{"formula": "bare GaAs (110) substrate", "case": "C atom (bonded to H and 2 C, and to Ga of the surface) of intact adsorbed MgCp2, θ = 0.74 nm⁻²", "xc": "PBEsol ΔSCF on r2SCAN+rVV10 geometries", "remark": "its lab check passed, but had no case like this; partly dissociated, with a bond stretched by over 18%", "C 1s core ionization energy (relative to the vacuum level of the surface with no adsorbate, calibrated using one experimental peak) [eV]": 289.06}
{"formula": "Al2SiO5 in the amorphous state", "case": "reaction Si-O + H2 → Si-H + H-O of one molecule with one Si-O bond, local environment of one typical 1.64 Å bond: 4 O around the attacked Si, 1 Si and 2 Al around the leaving O, whose remaining bonds make 128° and 132° with that bond", "xc": "r2SCAN+rVV10", "remark": "a learned potential made the glass; other bonds change too", "zero-point vibrational energy (ZPVE) correction to the saddle-point energy relative to the free molecule and the gas-free glass [eV]": 0.16, "zero-point vibrational energy correction to the reaction energy (isolated molecule and bare glass as reactants) [eV]": 0.28}
{"formula": "Si2H6* → SiH3SiH2* + H* on Rh(111) with 2.5 Me-amd per nm²", "case": "1.57 nm² cell, Me-amd: N,N'-dimethylacetamidinate", "xc": "RPBE//rev-vdW-DF2", "remark": "not checked against measurements; it may split as it lands; an adsorbate has partly split", "reaction energy for separately adsorbed reactants and products [eV]": -2.53}
{"formula": "zinc at the coincidence-lattice interface of molybdenum (110) with the tantalum-terminated (0001) face of WC-type TaN", "case": "areal solute density 1/1.05 nm⁻², commensurate 15:14 surface cells, θ = 0.4°, ε(TaN) = 1.4%, -0.7%", "xc": "r²SCAN", "remark": "not checked against measurements; an idealized interface, with no sites tried inside the TaN", "solute binding energy at the most stable site relative to a substitutional site in bulk Mo, negative if bound [eV]": -0.30}
{"formula": "a bilayer of PtSSe (Se-Pt-S from the bottom) on ZrS2 in AbC AcB stacking", "case": "sites lettered from the bottom, anions in capitals, strained to a common lattice", "xc": "HSE06 on r2SCAN+rVV10 geometries", "remark": "not checked against measurements", "theoretical bandgap [eV]": 1.04}
{"formula": "α-Al2O3", "case": "Hf–H complex (Hf_Al–H_i), q = -1, S = 1/2, approximately C1 symmetry", "xc": "HSE", "sum of Al atomic spin populations [electrons]": 0.06, "sum of H atomic spin populations [electrons]": 0.07, "sum of Hf atomic spin populations [electrons]": 0.58, "sum of O atomic spin populations [electrons]": 0.29}
{"formula": "cristobalite-like GeSe2", "sg": "I-42d, no. 122", "case": "Ir dopant on a Ge site (Ir_Ge), growth conditions chosen to minimise the dopant's formation energy, chemical potentials of -1.35 eV (Ir) and -0.9 eV (Ge) referenced to the elements", "xc": "r2SCAN+rVV10 with HSE06 band edges", "remark": "an unsure finite-size correction; not checked against measurements", "defect formation energy at the valence band maximum (q = -4) [eV]": 10.04, "defect formation energy at the valence band maximum (q = -5) [eV]": 12.57}
{"formula": "In-Ga-Zn oxide (amorphous, 2:1:1 metal atomic ratio)", "case": "In atom (bonded to 5 O; to 6 O without the defect; 2.13 Å from the defect) at an O vacancy with one H 2.6 Å away (charge -1; as H on metal; the missing O was bonded to 2 In and 2 Zn; the metals nearest to the vacant site are Zn at 1.6 Å, In at 1.9 Å, In at 2.1 Å, Zn at 2.5 Å and Zn at 3.5 Å)", "xc": "HSE06 on r2SCAN geometries", "remark": "such values missed their lab check, which had only other elements; a learned potential made the glass; metals trap two of the electrons, and in HSE06 such forms are almost never as stable as charge +1", "QCC C_Q for In-115 [MHz]": -137}